Computed values

Calculations on Co_4/F-TiN(111) (full F layer on the next N sites) (no reaction with the surface) with RPBE (remark: the same calculation in r2SCAN+rVV10 missed its lab check; rests on an intact structure that is metastable against reacting with the surface; an idealized termination) yield an energy of the heaped or upright form less the flat-lying form of -0.14 eV.